Calculated properties

[the study of adsorption in HSE06 (starting from r2SCAN+rVV10's structures)] ZnTe (P63mc), (11-20) surface, slab: large: adsorption energy of CO by HSE06 = -0.19 eV
[the study of adsorption in HSE06 (starting from r2SCAN+rVV10's structures)] Cs2ZrSnTe4 (Pbcm, No. 57), (100)-oriented surface: adsorption energy of CO by HSE06 = -0.10 eV